1. BaFe3O12P3 (space group Imma, orthorhombic): r2SCAN+U Pugh ratio (K/G) 2.09, longitudinal elastic wave velocity (vl) 6.74 km/s, vt 3.65 km/s, mean sound speed 4.07 km/s, Debye temperature θD 522 K, minimum lattice thermal conductivity 1.4 W m-1 K-1